{"compound": "Li2ZnTi3O8", "space_group": "P213", "system": "+1.6% biaxial strain in the (001) plane", "method": "HSE06", "theoretical minimum direct band gap [eV]": 4.932}